First-principles data

We ran DFT-PBEsol on TiNiSi (No. 186) (remark: doubtful) and found that its intrinsic resistivity at 300 K is 36.8 μΩ-cm. We ran DFT-PBEsol on ZrNi₂Si₂ (No. 139) (-0.75% uniaxial deformation along [001]) and found that its intrinsic resistivity at 300 K is 12.2 μΩ-cm. We ran DFT-PBEsol on Hf3ZrC4 (P4/mmm) and found that its intrinsic resistivity at 300 K is 15.3 μΩ-cm. We ran DFT-PBEsol on Ga₂Al₂N₃P (No. 156) (+1.6% uniaxial deformation along [11̄00]) (remark: doubtful) and found that its intrinsic resistivity at 300 K is 32.1 μΩ-cm. When PtGe₂ (No. 58) is calculated with DFT-r2SCAN, the intrinsic resistivity at 300 K is 28.0 μΩ-cm. As measured, PtGe2 (Pnnm) has a resistivity of 28.2 μΩ cm. When SrPtAl (No. 189) is calculated with DFT-PBEsol, the intrinsic resistivity at 300 K is 49.6 μΩ-cm. When YHfCu₄ (No. 123) is calculated with DFT-r2SCAN, the intrinsic resistivity at 300 K is 22.9 μΩ-cm. When TiTa₂WN₄ (No. 156) is calculated with DFT-PBEsol (remark: doubtful), the intrinsic resistivity at 300 K is 57.1 μΩ-cm. We ran DFT-r2SCAN on Ti6PtAu (Pm-3) and found that its intrinsic resistivity at 300 K is 58.0 μΩ-cm. We ran DFT-r2SCAN on Sc3Sb2Se (P-3m1) and found that its intrinsic resistivity at 300 K is 32.4 μΩ-cm. We ran DFT-r2SCAN on Cu₃Ag (No. 187) and found that its intrinsic resistivity at 300 K is 3.0 μΩ-cm. When TaNb₂N₃ (No. 194) is calculated with DFT-r2SCAN, the intrinsic resistivity at 300 K is 23.1 μΩ-cm.